an As vacancy near the interface of Al2O3 on cation-terminated In0.5Ga0.5As(001), 2.0 Å into the In0.5Ga0.5As from interface 1, the upper cation-terminated (001) face of In0.5Ga0.5As against Al2O3, at a site bonded to 2 Ga + 2 In by HISS (remark: one site in one model; one charge is only metastable; includes a wider rearrangement of the stack; the same calculation in HSE06 missed its lab check) => thermodynamic charge transition level ε(+3/+1) referenced to the In$_{0.5}$Ga$_{0.5}$As valence band maximum -0.31 eV, thermodynamic charge transition level ε(+2/+1) referenced to the In$_{0.5}$Ga$_{0.5}$As valence band maximum -0.97 eV, thermodynamic charge transition level ε(+1/0) referenced to the In$_{0.5}$Ga$_{0.5}$As valence band maximum 0.92 eV, thermodynamic charge transition level ε(-1/-2) referenced to the In$_{0.5}$Ga$_{0.5}$As valence band maximum 2.26 eV